DFT results

r2SCAN+rVV10 predicts that a free-standing (111) film of 4 cation layers cut from polar orthorhombic (Pca21) ZrO2 (polar axis c, with 1 × (OH⁻ added on the positive face and H⁺ added on the negative face) per 46 Å² cell) (remark: not checked against measurements) has a ⟨q_Bader⟩ of cations in cation layer 1 (numbered from the surface that P points to) of 2.66 e, a ⟨q_Bader⟩ of cations in cation layer 2 (numbered from the surface that P points to) of 2.68 e, a ⟨q_Bader⟩ of cations in cation layer 3 (numbered from the surface that P points to) of 2.69 e and a ⟨q_Bader⟩ of cations in cation layer 4 (numbered from the surface that P points to) of 2.66 e.
r2SCAN+rVV10 predicts that a free-standing (111) film of 5 cation layers cut from polar orthorhombic (Pca21) HfO2 (polar axis c, with 1 × (O replaced by 2 F) on each face per 45 Å² cell) (remark: not checked against measurements) has a ⟨q_Bader⟩ of cations in cation layer 1 (numbered from the surface that P points to) of 2.67 e, a ⟨q_Bader⟩ of cations in cation layer 2 (numbered from the surface that P points to) of 2.66 e, a ⟨q_Bader⟩ of cations in cation layer 3 (numbered from the surface that P points to) of 2.66 e, a ⟨q_Bader⟩ of cations in cation layer 4 (numbered from the surface that P points to) of 2.67 e and a ⟨q_Bader⟩ of cations in cation layer 5 (numbered from the surface that P points to) of 2.67 e.